According to r2SCAN, tetragonal B2 Ir5 Sc2 V1 (space group P4/mbm) has a states at Fermi level with spin-orbit coupling of 0.24 per eV per atom and a cohesive energy with spin-orbit coupling of 6.54 eV/atom.
According to r2SCAN+U, MnO2 (space group I4/m) has a mean Bader charge (Mn) of 2.03 e and a mean Bader charge (O) of -1.01 e.
According to r2SCAN, tetragonal Ca1 Co4 P4 Y1 (space group P4/mmm) has a permittivity at 633 nm (ε1) of 3.7 and a permittivity at 633 nm (ε2) of 15.
According to r2SCAN, tetragonal ordered Cs0.5Rb0.5CuF4 (space group I-4) has a mean Bader basin volume (Cs) of 33.7 Å³, a mean Bader basin volume (Rb) of 25.4 Å³, a mean Bader basin volume (Cu) of 9.9 Å³ and a mean Bader basin volume (F) of 14.8 Å³.
At the r2SCAN+rVV10 level, orthorhombic Cl1 I2 Ru1 (space group Amm2) shows a wavelength (dip in reflectance) of 610 nm and a reflectance (dip in reflectance) of 28 %.
At the r2SCAN+U shifted to the HSE06 gap level, triclinic Fe1 O24 P6 Sn2 V3 (space group P1) shows a computed onset above band gap of 0.03 eV, an onset of direct absorption at 10 per μm of 2.16 eV, a direct absorption at 589 nm of 0.00 per μm and an efficiency of an ideal solar cell 0.5 μm thick by direct absorption of 15.2 %.
At the r2SCAN+U level, V2P2O7 (space group C2/m) shows an elastic constant (C44) of 108 GPa, an elastic constant (C55) of 92.2 GPa, an elastic constant (C66) of 57.7 GPa, an elastic constant (C15) of -20.7 GPa, an elastic constant (C25) of 39.1 GPa and an elastic constant (C35) of 15.8 GPa.
According to r2SCAN+rVV10, monoclinic C6H8Ag5N3O11S2 (space group C2/m) has a computed least direct gap of 2.42 eV.
According to r2SCAN, Sc2BiSe (space group R3m) has an interband ε2 (3 eV) of 10 and an interband ε2 (5 eV) of 6.7.
At the GW (G0W0@r2SCAN) level, LuBiO3 (space group C2/c) shows a computed band gap of 4.60 eV.
At the r2SCAN level, monoclinic Mg3 Sn6 Y1 (space group P2_1/m) shows an energy of formation of -0.17 eV/atom.
According to r2SCAN+rVV10, cubic Ba3 Bi1 O1 (space group Pm-3m) has a wavelength (dip in reflectance) of 730 nm and a reflectance (dip in reflectance) of 4 %.